Crystal	Theory	Segregation energy ΔE_seg vs. bulk [eV]	n-SBH change [eV]	Volume change on adding the dopant [Å³]
wide sample 4 of the a-Ti0.50(Si,Ge)0.50/Si0.5Ge0.5 junction with the S-on-Si defect at film site 18 (coordination shell: 7 Ti + 2 Ge)	r²SCAN (VASP, relaxed)	-2.54	-0.0401	2.03